Calculated properties

amorphous indium gallium oxide with an atomic In:Ga ratio of 1:5, O vacancy holding one H (charge 0; as H on metal; the missing O was bonded to 1 In and 3 Ga; nearest metals Ga at 1.9 Å, Ga at 2.1 Å, In at 2.3 Å, Ga at 2.3 Å and In at 3.5 Å) by HSE06 (remark: not checked against measurements; a learned potential made the glass; it may ionize in a larger cell) => energy relative to the average of the states with one more and one fewer electron (positive means this form is never stable) 0.73 eV
InGaZnO4 with an amorphous structure, O vacancy (charge +1; the missing O was bonded to 2 Ga and 1 Zn; nearest metals Ga at 1.7 Å, Zn at 1.9 Å, In at 2.8 Å, Ga at 2.8 Å and In at 3.4 Å) by HSE06 (remark: not checked against measurements; a learned potential made the glass) => energy relative to the average of the states with one more and one fewer electron (positive means this form is never stable) 1.11 eV
amorphous gallium zinc oxide with an atomic Ga:Zn ratio of 1:5, O vacancy (charge +1; the missing O was bonded to 4 Zn; nearest metals Zn at 1.6 Å, Zn at 2.1 Å, Zn at 2.7 Å, Zn at 2.7 Å and Ga at 3.2 Å) by HSE06 (remark: not checked against measurements; a learned potential made the glass) => energy relative to the average of the states with one more and one fewer electron (positive means this form is never stable) 0.41 eV